LAK on r2SCAN geometries run on amorphous In-Zn-O with In:Zn = 1:2, O atom (bonded to 2 In and 2 Zn at 2.07 to 2.24 Å), quenched sample no. 3, free of defects (remark: such values missed their lab check; a learned potential made the glass) finished: NQCC C_Q for ¹⁷O = -1.66 MHz
HSE06 on r2SCAN geometries run on amorphous In-Ga oxide (In:Ga = 1:2), O atom (bonded to 2 In and 2 Ga; 3.91 Å from the defect) at interstitial H (charge -1; as a hydroxyl; nearest metals Ga at 2.4 Å, Ga at 2.5 Å, Ga at 2.7 Å, Ga at 2.8 Å and In at 3.2 Å) (remark: such values missed their lab check; a learned potential made the glass; it may ionize in a larger cell; metals trap two of the electrons, and in HSE06 such forms are almost never as stable as charge +1) finished: NQCC C_Q for ¹⁷O = 2.70 MHz
r2SCAN meta-GGA run on amorphous phase of In-Ga-Zn-O with 2:1:2 cation stoichiometry, O atom (bonded to 1 In, 1 Ga and 1 Zn; 3.96 Å from the defect) at interstitial H (charge +1; as a hydroxyl; nearest metals Zn at 2.4 Å, Zn at 2.5 Å, Zn at 2.5 Å, In at 2.6 Å and In at 3.0 Å) (remark: such values missed their lab check; a learned potential made the glass; includes a lasting rearrangement of the glass) finished: NQCC C_Q for ¹⁷O = 4.90 MHz, quadrupolar asymmetry = 0.64
LAK on r2SCAN geometries run on amorphous Ga-Zn oxide (Ga:Zn = 1:1), O atom (bonded to 3 Ga at 1.87 to 1.95 Å), defect-free, quenched sample 5 (remark: such values missed their lab check; a learned potential made the glass) finished: NQCC C_Q for ¹⁷O = 5.38 MHz
r2SCAN meta-GGA run on amorphous phase of In-Ga-Zn-O with 3:2:1 cation stoichiometry, O atom (bonded to 3 In and 1 Ga; 3.53 Å from the defect) at interstitial H (charge -1; as a hydroxyl; nearest metals In at 2.5 Å, In at 2.6 Å, Ga at 2.6 Å, In at 2.6 Å and In at 2.8 Å) (remark: such values missed their lab check; a learned potential made the glass; it may ionize in a larger cell; metals trap two of the electrons, and in HSE06 such forms are almost never as stable as charge +1) finished: NQCC C_Q for ¹⁷O = 1.56 MHz, quadrupolar asymmetry = 0.75
LAK on r2SCAN geometries run on amorphous In-Ga-Zn oxide (In:Ga:Zn = 2:3:1), O atom (bonded to 1 In and 3 Ga; 3.02 Å from the defect) at an O vacancy with one H 6.0 Å away (charge -1; as H on metal; the missing O was bonded to 1 In and 2 Ga; the metals nearest to the vacant site are In at 2.0 Å, Zn at 2.3 Å, Ga at 2.5 Å, Ga at 3.0 Å and In at 3.1 Å) (remark: such values missed their lab check; a learned potential made the glass; it may ionize in a larger cell; metals trap two of the electrons, and in HSE06 such forms are almost never as stable as charge +1) finished: NQCC C_Q for ¹⁷O = -2.81 MHz
LAK on r2SCAN geometries run on amorphous InGaZnO4 quenched at 3 K/ps, O atom (bonded to 2 In and 2 Ga at 1.88 to 2.35 Å), quenched sample no. 6, free of defects (remark: such values missed their lab check; a learned potential made the glass) finished: NQCC C_Q for ¹⁷O = 2.46 MHz
LAK on r2SCAN geometries run on amorphous In-Ga-O with In:Ga = 1:5, O atom (bonded to 3 Ga; 3.65 Å from the defect) at an O vacancy holding one H (charge -1; as H on metal; the missing O was bonded to 3 Ga; nearest metals Ga at 1.8 Å, Ga at 1.8 Å, Ga at 2.0 Å, Ga at 3.3 Å and Ga at 3.6 Å) (remark: such values missed their lab check; a learned potential made the glass; metals trap two of the electrons, and in HSE06 such forms are almost never as stable as charge +1) finished: NQCC C_Q for ¹⁷O = 6.37 MHz
LAK on r2SCAN geometries run on amorphous phase of In-Ga-Zn-O with 1:2:1 cation stoichiometry, O atom (bonded to 1 In and 2 Ga at 1.86 to 2.18 Å), quenched sample no. 5, free of defects (remark: such values missed their lab check; a learned potential made the glass) finished: NQCC C_Q for ¹⁷O = 5.15 MHz
LAK on r2SCAN geometries run on In2O3 in the amorphous state, O atom (bonded to 3 In; 3.76 Å from the defect) at interstitial H (charge -1; as H on metal; nearest metals In at 1.9 Å, In at 2.1 Å, In at 2.9 Å, In at 3.3 Å and In at 3.4 Å) (remark: such values missed their lab check; a learned potential made the glass; usually not the lowest form at this charge) finished: NQCC C_Q for ¹⁷O = 4.37 MHz
HSE06 on r2SCAN geometries run on Ga2O3 in the amorphous state, O atom (bonded to 3 Ga; 2.77 Å from the defect) at interstitial H (charge +1; as a hydroxyl; nearest metals Ga at 2.3 Å, Ga at 2.4 Å, Ga at 2.4 Å, Ga at 2.5 Å and Ga at 2.9 Å) (remark: such values missed their lab check; a learned potential made the glass) finished: NQCC C_Q for ¹⁷O = 6.03 MHz
r2SCAN with semicore states run on amorphous phase of In-Ga-Zn-O with 10:1:1 cation stoichiometry, O atom (bonded to 3 In at 2.07 to 2.31 Å), quenched sample no. 7, free of defects (remark: such values missed their lab check; a learned potential made the glass) finished: NQCC C_Q for ¹⁷O = 4.55 MHz